Computed values

With r²SCAN ΔSCF on r²SCAN+rVV10 geometries, we obtain for an N atom (in C4H12N2P; bonded to 2 C and P; one of 2 alike) of the adsorbed product of the step O-H* + P(NMe2)3 → O-P(NMe2)2* + HNMe2 on low-cristobalite SiO2 (101) facet terminated by single silanols at 4.9/nm² (surface coverage 0.61 nm⁻²) (remark: its lab check passed, but had no case like this; the product may have lower forms) a N 1s core-level binding energy (CLBE, from the surface's pre-adsorption vacuum level, aligned to one measured peak) of 404.70 eV.
Calculations on B on Mg's site next to Ti on Mg's site in MgO [Fm-3m] (charge +1, spin 1, about C1 symmetry, nucleus: B with 3 O at 1.39 to 1.40 Å and 3 Mg at 2.40 to 2.46 Å, part of the defect, 3.13 Å from the atom with the most spin) with r²SCAN on HSE06 geometries (remark: in a test radical the isotropic part was over 25% off the all-electron value) yield an a_iso(¹¹B) of 10.7 MHz and an axial part b of the boron-11 hyperfine tensor (where A∥ = a + 2b) of 0.84 MHz.
With G0W0@ωB97X-D3(BJ)//ωB97X-D3(BJ), we obtain for gaseous NI3 (name: nitrogen triiodide) a negative of the energy of occupied level 7 relative to vacuum, counted from the highest, degenerate levels grouped of 19.6 eV.
Calculations on the (C_{i}–V_{Ti}) defect complex in titanium disilicide [Fddd] (in a hole beside the vacant site, with a the shortest axis and c the longest) with DFT-PBEsol (remark: not checked against measurements) yield a relative formation energy of C (most stable site = 0) under extreme Ti-rich conditions, at which a native defect forms at no energy cost of 3.68 eV, a relative formation energy of C (most stable site = 0) under extreme Si-rich conditions, at which a native defect forms at no energy cost of 0.15 eV and an E_f − E_f,min for C sites at mid-range chemical potentials of 1.92 eV.
With rev-vdW-DF2, we obtain for solid Co(C12H28NP2Se2)2 (C12H28NP2Se2 has SMILES CC(C)P(=[Se])(N=P([Se-])(C(C)C)C(C)C)C(C)C) (molecular crystal, space group P-1, 2 formula units per primitive cell) a mean distance between bonded cobalt and selenium atoms of 2.394 Å, a shortest intermolecular carbon–carbon contact distance of 3.22 Å, a shortest intermolecular carbon–hydrogen contact distance of 2.71 Å and a shortest intermolecular hydrogen–hydrogen contact distance of 2.20 Å.
Calculations on the reaction Mo(CH2CHCH2)Cp(CO)2* → Mo(CH2CHCH2)Cp(CO)* + CO* on Mo(321) precovered with 1.8 (Cp) per nm² (A = 1.67 nm²) with harmonic transition-state theory on RPBE//rev-vdW-DF2 (remark: may be too fast, as any rise to the separated fragments isn't counted) yield a log10(reaction probability per collision from the gas) at 300 °C, site blocking by the layer ignored of 0.0.
With RPBE//rev-vdW-DF2, we obtain for the reaction Ru(C6H6)(chd)* → Ru(C6H6)* + chd* on Ru(0001) precovered with 3.8 NH per nm² (1.59 nm² cell, chd: 1,3-cyclohexadiene) (remark: the clean surface's value is doubtful; only an estimate, as no saddle converged; it binds differently on the clean surface) a ΔEa,app (covered − clean), with gas-phase reference states of 3.93 eV.
With HSE06 on r²SCAN geometries, we obtain for Mo dissolved interstitially in a-SiCN:H with 21% H (cell average, taking the minimum-energy configuration from each cell) (remark: not checked against measurements; the glass is a bond-switching model; the guest binds to a flaw of the glass in some cells) an E(3+/+) - E_VBM of 0.59 eV and an E(+/0) - E_VBM of 0.93 eV.
With DFT-r2SCAN, we obtain for Bi dissolved interstitially in amorphous silicon nitride SiN:H with 20% H (total cell charge +1, mean over cells of the lowest-energy site) (remark: the glass is a bond-switching model; the guest binds to a flaw of the glass in some cells) a Bader charge of Bi of 0.85 e and a net spin magnetization of 0.0 μ_B.
With DFT-r2SCAN, we obtain for a monolayer of SnS-type PbSnS2 whose upper sublayer holds Sn and S and whose lower sublayer holds Pb and S (zero-polarization structure, full cell relaxation) (remark: not checked against measurements) a ΔE vs. the polar structure of 34.00 meV per 4-atom cell.
Calculations on 2H-MoTe2 (P63/mmc) substitutionally doped with nitrogen to 2.6×10²⁰ cm⁻³ (1% of the tellurium sites) (bulk layered material, ordered neutral dopants, lattice constants fixed at pristine r2SCAN+rVV10 values, SOC neglected) with r²SCAN on r²SCAN+rVV10 geometries (remark: not checked against measurements; its carriers are neither clearly free nor bound) yield a CBM shift upon doping, with host-core alignment of 0.030 eV, a retained spectral weight at the conduction band minimum (CBM) of 92 %, a N contribution to the conduction band minimum of 0.2 % and an energy of the minority-spin conduction band edge relative to the majority-spin edge of 0.011 eV.
With RPBE on r²SCAN geometries, we obtain for Cd on Si's site in NiSi [Pnma] (remark: not checked against measurements) a solution energy of Cd relative to bulk Cd and bulk Si of 1.52 eV.